r2SCAN with half a core hole predicts that an O atom (neighbours Ga at 1.83 Å (which has 4 O), Ga at 1.87 Å (5 O), Ga at 2.01 Å (6 O)) in amorphous mixed oxide of indium, gallium and zinc in the atomic proportions 1:4:1 (pristine, quenched model 2, 1 eV broadening, energies calibrated against the measured ZnO peak) (remark: such values missed their lab check; a learned potential made the glass) has an O K-edge absorption threshold (taken at a cross-section of 0.25 Mb) of 533.21 eV, an O K-edge XAS centroid (528–548 eV) of 539.53 eV, a location of the 1st of 2 maxima in the O K-edge absorption cross-section of 535.8 eV and an O K-edge absorption peak energy (2nd of 2 peaks) of 540.3 eV.

r2SCAN with a full core hole predicts that an O atom (neighbours Zn at 2.00 Å (which has 4 O), Zn at 2.00 Å (3 O), Zn at 2.14 Å (4 O), In at 2.22 Å (6 O); 3.25 Å from the defect) at an O vacancy (charge 0; the missing O was bonded to 4 Zn; nearest metals Zn at 1.6 Å, Zn at 1.8 Å, Zn at 1.8 Å, Zn at 2.2 Å and Zn at 2.7 Å) in a-InZnO (In:Zn = 1:5) (spectral broadening 1 eV, measured ZnO peak used as the energy calibration standard) (remark: such values missed their lab check; a learned potential made the glass; it may ionize in a larger cell) has an O K-edge absorption threshold (taken at a cross-section of 0.25 Mb) of 531.45 eV, an O K-edge XAS centroid (528–548 eV) of 538.39 eV, a location of the 1st of 3 maxima in the O K-edge absorption cross-section of 533.4 eV, an O K-edge absorption peak energy (2nd of 3 peaks) of 537.2 eV and an oxygen K-edge NEXAFS peak position (3rd peak out of 3) of 541.9 eV.